Q: What does r2SCAN+rVV10 give for Ge(100)-(2×1) passivated with one H per dimer atom, in which 6.3 H/nm² have been swapped for F (1.28 nm² surface cell) (remark: from a provisional projection)?
A: The mean ICOHP of the intact back bonds to Ge before the modification (surface Ge bonded to 1 F of the added atoms) is -5.08 eV and the mean ICOHP of the intact back bonds to Ge after the modification (surface Ge bonded to 1 F of the added atoms) is -5.14 eV.

Q: What does r2SCAN+rVV10 give for MoCl5/hydroxylated m-HfO2(001), bridging OH density 7.6 nm⁻² (0.95 intact molecules per nm²) (remark: at best metastable, as a reacted form is lower in r2SCAN+rVV10)?
A: The shortest bond from adsorbate Cl to surface Hf is 2.66 Å, the shortest bond from adsorbate Mo to surface O is 1.93 Å, the shortest hydrogen bond (O-H···Cl, from the surface's H to the acceptor) is 2.08 Å and the largest change in Mo-Cl bond length on adsorption is 0.375 Å.

Q: What does HSE06 on r2SCAN geometries give for an O atom (bonded to 2 In and 1 Ga; 3.28 Å from the defect) at an O vacancy with one H 3.0 Å away (charge -1; as H on metal; the missing O was bonded to 1 In, 1 Ga and 1 Zn; the metals nearest to the vacant site are Zn at 1.6 Å, In at 2.0 Å, Ga at 2.5 Å, Zn at 3.1 Å and Zn at 3.5 Å) in a-InGaZnO4 cooled at a rate of 270 × 10¹² K/s (remark: such values missed their lab check; a learned potential made the glass; it may ionize in a larger cell; metals trap two of the electrons, and in HSE06 such forms are almost never as stable as charge +1; includes a lasting rearrangement of the glass)?
A: The quadrupole coupling C_Q of ¹⁷O is 4.54 MHz.

Task: estimate the DD-PBE0 on HSE06 geometries result for Ge on Al's site next to Mg on Al's site in α-Al2O3 in R-3c (charge +1, spin 1/2, about C1 symmetry) (remark: HSE06, which gave the structure, may spread the hole too far).
Answer: net spin on all the Al atoms -0.02 electrons, net spin on all the Ge atoms 0.00 electrons, net spin on all the Mg atoms 0.00 electrons and net spin on all the O atoms 1.01 electrons

Task: estimate the B2GP-PLYP-D3(BJ)//ωB97X-D3(BJ) result for the gas-phase dissociative ionization e⁻ + Si(NMe2)2(OiPr) → Si(NMe2)(OiPr) + NMe2⁺ (rearranged) + 2 e⁻ (remark: not checked against measurements).
Answer: thermochemical threshold energy at 0 K 7.63 eV

Q: What does r2SCAN give for an O atom (bonded to 3 Ga; 2.71 Å from the defect) at an O vacancy holding one H (charge +1; as H on metal; the missing O was bonded to 3 Ga; nearest metals Ga at 1.9 Å, Ga at 2.1 Å, Ga at 2.1 Å, Ga at 3.0 Å and Ga at 3.2 Å) in amorphous Ga2O3 (remark: not checked against measurements; a learned potential made the glass; without the cell's charged background, about 0.2 eV higher per unit of positive charge; with the core hole its sign may differ)?
A: The initial-state O 1s binding-energy shift (relative to its element's mean in the defect-free film) is 0.01 eV and the initial-state O 1s binding-energy shift (relative to the same atom without the defect) is 0.05 eV.

Task: estimate the ωB97M(2) with measured sublimation enthalpies and rev-vdW-DF2's formation energy of the solid result for the reaction ScCp2Cl(g) + 19/4 [AlH(CH3)2]2(g) → Al3Sc(s) + 2 AlCp(g) + 7/2 Al(CH3)3(g) + AlCl(g) + 1/2 H2(g) + 17/2 CH4(g) (remark: the same calculation in ωB97M-V missed its lab check).
Answer: reaction enthalpy at 298 K 2.28 eV

Task: estimate the HSE06 result for the point defect Rh_Ta in anosovite-type tritantalum pentanitride (site 8f (6 × N, mean bond length 2.09 Å)) (remark: less sure for a partly filled d or f shell; a charge may not be stable; an unsure finite-size correction).
Answer: transition level above valence band (+5/+4) 0.19 eV and transition level below conduction band (+5/+4) 2.08 eV